Simulation summary

Calculations on the RbFeMo₂O₈(101̄0) surface (P3̄m1, No. 164) (9.7 Å thick film) with LDA yield a mean distance to the nearest neighbour of 1.805 Å, a distance between the film's outermost nuclei of 7.656 Å and a shortest distance between two atoms of 1.645 Å.
Calculations on the Si₂CGe(112̄0) surface (P3m1, No. 156) (8.5 Å thick film) with PBEsol yield a work function of 4.37 eV.
With MACE-MPA-0 (machine-learned potential), we obtain for Rb2Pb2Cl3IBr2 (Pmm2) a volume of 41.9 Å³ per atom.
Calculations on the CaMg₂Bi₂(112̄0) surface (P3̄m1, No. 164) (9.6 Å thick film) with WC yield a theoretical smallest direct gap of 0.654 eV.
Calculations on In₂AlP₂Sb (I4mm, No. 107) with rev-vdW-DF2 yield a theoretical band gap of 0.00 eV.
With HSE06@PBE, we obtain for Bi substituting for Si in Si2N2O (Cmc21) (1 in 12) a theoretical widest gap near the Fermi level of 3.132 eV, a theoretical gap between filled and empty levels of 1.188 eV, a net spin moment of the cell of 1 μB and a largest spin moment on one atom of 0.179 μB.
With HSE06+D3(BJ), we obtain for the (010) surface of SnGeN2 (Ima2) (11.5 Å film) an electron affinity of 3.56 eV.
With PBE+D3(BJ), we obtain for In2SeS (P-3m1) a hole mass (harmonic mean over directions) of 0.182 m_e, a shear modulus (Hill average) of 15.12 GPa, a Young's modulus (Hill average) of 38.54 GPa, an elastic constant C11 of 67.25 GPa and an elastic constant C12 of 22.40 GPa.
Calculations on a neutral La interstitial in La2Cl3I3 (Amm2) (24-atom cell, from the pure elements) with vdW-DF2 (remark: doubtful: it includes the strain energy of another functional's geometry) yield a formation energy of 2.42 eV.
With PBEsol+D3, we obtain for the Ga₃P₂As(112̄0) surface (P3m1, No. 156) (5.8 Å thick film) (remark: doubtful: it includes the strain energy of another functional's geometry) a surface energy of 1.01 J/m².
Calculations on InAl2P2As (Imm2) with PET-OMat-S (machine-learned potential) yield a lowest optical phonon at the zone centre (negative if imaginary) of 79.24 cm⁻¹.
With PBEsol, we obtain for LaNi2Si (R-3m) a density of states within about 0.4 eV of the Fermi level of 0.734 states/eV per atom.
With PBE, we obtain for the Sb(Si) defect (site 6 of 7) in ordered Ge₀.₅₆₂₅Si₀.₄₃₇₅ (P3m1, No. 156) (substitution level 1/21) a lattice constant a of 3.997 Å, a lattice constant c of 26.17 Å, a mean distance from the doped site to its 4 nearest neighbours of 2.645 Å and a change in volume per atom of 1.605 %.
Calculations on HfTaNbC₃ (Imm2, No. 44) with rev-vdW-DF2 yield a density of states within about 0.4 eV of the Fermi level of 0.289 states/eV per atom.
With r2SCAN, we obtain for ordered Ge₀.₂₅Si₀.₇₅O₂ (Immm, No. 71) a lattice constant a of 5.452 Å, a lattice constant b of 5.975 Å and a lattice constant c of 6.023 Å.
With PBEsol, we obtain for the FeCoB(010) surface (Ima2, No. 46) (5.0 Å thick film) a mean distance to the nearest neighbour of 1.992 Å, a distance between the film's outermost nuclei of 4.047 Å and a shortest distance between two atoms of 1.880 Å.